formula & symmetry & theory & result & expt. \\
\hline
LuSiGeNbO$_{8}$ & I-4m2, no. 119 & SevenNet-l3i5 (machine-learned potential) & elastic stiffness c44 81.17 GPa; max. Γ phonon freq. (computed cell) 987.1 cm-1; excess enthalpy over a mechanical mixture of I-4m2 LuSi$_{2}$NbO$_{8}$ and I-4m2 LuGe$_{2}$NbO$_{8}$ -1.049 meV/atom; polycrystalline Poisson's ratio ν (Hill average) 0.316; polycrystalline longitudinal elastic wave velocity v$_{l}$ 7.321 km s⁻¹; transverse wave speed c$_{T}$ in a polycrystalline solid 3.796 km s⁻¹ & - \\
HfZrGe$_{2}$O$_{8}$ & I-4, no. 82 & MACE-MPA-0+D3(BJ) (machine-learned potential) & elastic stiffness c44 77.63 GPa; polycrystalline Poisson's ratio ν (Hill average) 0.312; polycrystalline longitudinal elastic wave velocity v$_{l}$ 6.965 km s⁻¹; transverse wave speed c$_{T}$ in a polycrystalline solid 3.642 km s⁻¹; θ$_{D}$ from the mean sound velocity 553.1 K & - \\
half-Heusler TiNiSi & - & PBE & elastic stiffness c44 102.2 GPa & - \\
Cu$_{2}$GaAlO$_{4}$ & P-6m2, no. 187 & MACE-MPA-0 (machine-learned potential) & elastic stiffness c44 35.00 GPa & - \\
In$_{4}$NP$_{2}$As & R3m, no. 160 & PBE & elastic stiffness c44 25.30 GPa & - \\
Ba$_{2}$HF$_{3}$ & R3m, no. 160 & PET-MAD-S 1.6 (machine-learned potential) & elastic stiffness c44 25.40 GPa; polycrystalline Poisson's ratio ν (Hill average) 0.276; polycrystalline longitudinal elastic wave velocity v$_{l}$ 4.356 km s⁻¹; transverse wave speed c$_{T}$ in a polycrystalline solid 2.423 km s⁻¹; θ$_{D}$ from the mean sound velocity 296.6 K & - \\
ferroelectric LiTaO$_{3}$ & - & MACE-MPA-0 (machine-learned potential) & elastic stiffness c44 86.71 GPa; polycrystalline Poisson's ratio ν (Hill average) 0.214; polycrystalline longitudinal elastic wave velocity v$_{l}$ 5.635 km s⁻¹; transverse wave speed c$_{T}$ in a polycrystalline solid 3.400 km s⁻¹; θ$_{D}$ from the mean sound velocity 505.4 K & C44 = 94 GPa (single crystal, 298 K), Poisson's ratio = 0.207 (trigonal, 298 K, Hill average of single-crystal elastic constants), longitudinal speed of sound = 6.19 km/s (acoustic velocity for backward Brillouin scattering), transverse speed of sound = 3.514 km/s (trigonal, 298 K, Hill average of measured adiabatic single-crystal elastic constants), Debye temperature = 504 K (from elastic constants, tantalum-rich crystal) \\
Fe2CoNi & P4/mmm & MACE-MPA-0 (machine-learned potential) & elastic stiffness c44 111.0 GPa & - \\
HgZnTe$_{2}$ & P-4m2, no. 115 & Stillinger-Weber (force field) & elastic stiffness c44 18.10 GPa; polycrystalline Poisson's ratio ν (Hill average) 0.342; polycrystalline longitudinal elastic wave velocity v$_{l}$ 3.147 km s⁻¹; transverse wave speed c$_{T}$ in a polycrystalline solid 1.542 km s⁻¹; θ$_{D}$ from the mean sound velocity 164.3 K & - \\
HgZnSSe & R3m & MACE-MPA-0 (machine-learned potential) & elastic stiffness c44 16.06 GPa & - \\
Nb$_{2}$CO & P-6m2, no. 187 & SevenNet-0 (machine-learned potential) & elastic stiffness c44 71.32 GPa & - \\
Ti$_{2}$RuAl$_{3}$ & I-4m2, no. 119 & MACE-MPA-0 (machine-learned potential) & elastic stiffness c44 88.46 GPa; polycrystalline Poisson's ratio ν (Hill average) 0.275 & - \\
CsNaF$_{2}$ & R-3m, no. 166 & PET-MAD-S 1.6+D3(BJ) (machine-learned potential) & elastic stiffness c44 20.66 GPa; polycrystalline Poisson's ratio ν (Hill average) 0.324; polycrystalline longitudinal elastic wave velocity v$_{l}$ 3.542 km s⁻¹; transverse wave speed c$_{T}$ in a polycrystalline solid 1.808 km s⁻¹; θ$_{D}$ from the mean sound velocity 227.8 K & - \\
In$_{5}$Ga$_{3}$Te$_{2}$Se$_{2}$S$_{4}$ & P3m1, no. 156 & PET-OMAD-S+D3(BJ) (machine-learned potential) & elastic stiffness c44 15.71 GPa; max. Γ phonon freq. (computed cell) 288.8 cm-1 & - \\
Ti$_{2}$BiAlO$_{6}$ & R3, no. 146 & SevenNet-0 (machine-learned potential) & elastic stiffness c44 41.32 GPa; max. Γ phonon freq. (computed cell) 561.5 cm-1 & - \\
Ga$_{2}$CS & R3m, no. 160 & PET-OMAD-S (machine-learned potential) & elastic stiffness c44 39.83 GPa; polycrystalline Poisson's ratio ν (Hill average) 0.241; polycrystalline longitudinal elastic wave velocity v$_{l}$ 5.888 km s⁻¹; transverse wave speed c$_{T}$ in a polycrystalline solid 3.440 km s⁻¹; θ$_{D}$ from the mean sound velocity 452.8 K & - \\
Co2PdNi2 & I4mm & EAM (force field) & elastic stiffness c44 94.31 GPa; polycrystalline Poisson's ratio ν (Hill average) 0.338; polycrystalline longitudinal elastic wave velocity v$_{l}$ 5.111 km s⁻¹; transverse wave speed c$_{T}$ in a polycrystalline solid 2.527 km s⁻¹; θ$_{D}$ from the mean sound velocity 369.9 K & - \\
Ta$_{2}$Nb$_{3}$CN$_{4}$ & I4/mmm, no. 139 & PET-OMat-S (machine-learned potential) & elastic stiffness c44 76.80 GPa & - \\
Co3Pt2Cu3 & P-4m2 & MACE-MPA-0 (machine-learned potential) & elastic stiffness c44 100.3 GPa; polycrystalline Poisson's ratio ν (Hill average) 0.320 & - \\
Al8P4SbAs3 & R3m & PET-MAD-S 1.6 (machine-learned potential) & elastic stiffness c44 35.71 GPa; max. Γ phonon freq. (computed cell) 409.7 cm-1; excess enthalpy over a mechanical mixture of R3m Al$_{2}$PAs and R3m Al$_{2}$PSb 11.49 meV/atom & - \\
Ga$_{5}$As$_{4}$Sb & R3m, no. 160 & SevenNet-0 (machine-learned potential) & elastic stiffness c44 17.91 GPa & - \\
AgCuAl$_{2}$ & R3m, no. 160 & MACE-MPA-0 (machine-learned potential) & elastic stiffness c44 32.57 GPa; polycrystalline Poisson's ratio ν (Hill average) 0.351; polycrystalline longitudinal elastic wave velocity v$_{l}$ 4.685 km s⁻¹; transverse wave speed c$_{T}$ in a polycrystalline solid 2.242 km s⁻¹; θ$_{D}$ from the mean sound velocity 300.7 K & - \\
Al$_2$GaInSc$_4$O$_{12}$ & R3 & MACE-MPA-0+D3(BJ) (machine-learned potential) & elastic stiffness c44 88.07 GPa; max. Γ phonon freq. (computed cell) 700.8 cm-1; excess enthalpy over a mechanical mixture of R3 Sc$_{2}$InAlO$_{6}$ and R3 Sc$_{2}$GaAlO$_{6}$ -7.930 meV/atom; polycrystalline Poisson's ratio ν (Hill average) 0.289; polycrystalline longitudinal elastic wave velocity v$_{l}$ 7.952 km s⁻¹; transverse wave speed c$_{T}$ in a polycrystalline solid 4.334 km s⁻¹ & - \\
CoAgAl$_{4}$ & R-3m, no. 166 & SevenNet-l3i5 (machine-learned potential) & elastic stiffness c44 25.44 GPa & - \\